crystal  space group  method  remark  result
BiCoSe2  R-3m  r2SCAN  -  modulus of elasticity in shear 25.1 GPa; Young's modulus of elasticity 68.0 GPa; ν 0.35; density ρ 7.84 g cm⁻³; hydrostatic bulk modulus 77.2 GPa; universal elastic anisotropy index 5.0
Y3GeS2  P-3m1  r2SCAN  -  Y 4d contribution to N(E_F) in states per eV per Y atom 0.43; Ge 4s contribution to N(E_F) in states per eV per Ge atom 0.004; Ge 4p contribution to N(E_F) in states per eV per Ge atom 0.18; S 3p contribution to N(E_F) in states per eV per S atom 0.069
orthorhombic Mg5TiO4(BO3)2  Pmc2_1  r2SCAN  -  first-neighbor distance r(B–O) 1.35 angstrom; first-neighbor distance r(Mg–O) 1.86 angstrom; first-neighbor distance r(Ti–O) 1.94 angstrom
CaCeF6  Fm-3m  HSE06  -  calculated minimum direct energy gap 5.54 eV; calculated SOC-corrected band gap 5.39 eV; calculated min. direct gap (incl. SOC) 5.39 eV
tetragonal RuCuZn  P4/nmm  r2SCAN  metallic, and in good metals electrons carry most of the heat  B/G 2.42; v_l 5.20 km s⁻¹; transverse speed of sound 2.68 km s⁻¹; average acoustic velocity 3.01 km s⁻¹; Debye temp. 382 K; κ_L,min 1.1 W/m·K
monoclinic Ba3Ag4Ge2  C2/m  r2SCAN  -  elastic constant C46 0.6 GPa
monoclinic Y4RhBr5  C2/m  r²SCAN+rVV10  -  mean Bader atomic volume of yttrium 16.7 Å^3; mean Bader atomic volume of rhodium 35.9 Å^3; mean Bader atomic volume of bromine 37.6 Å^3
orthorhombic Cu4AuGe  Imma  r2SCAN  -  spectral extent of optical hyperbolicity 0.00 eV; mean ε2 over 800–2500 nm (interband only, no Drude term) 38